* Rh2InCu3O6 (#12): WC (remark: doubtful: it includes the strain energy of another functional's geometry) enthalpy of mixing ΔH_mix from the R-3m end members CuRhO2 and CuInO2 2.754 meV per atom